Calculated properties

Si0.5Ge0.5(100)-(2×1) with one H on each dimer atom, then H replaced by Cl at 6.5 per nm², recoil ejection of GeCl from the surface, outward normal kick, whole GeCl moiety, anchored by 2 Ge-Ge and 1 Ge-Si back-bonds, Ge 2.05 Å below the highest atom, 1.22 nm² cell, 0 K | r2SCAN (remark: Bader's method divides the host's own bonds unreliably) | Bader charge of the kicked Ge (before the kick): 0.40 e | mean Bader charge of the Ge bonded to it (before the kick): -0.20 e | mean Bader charge of the Si bonded to it (before the kick): 0.89 e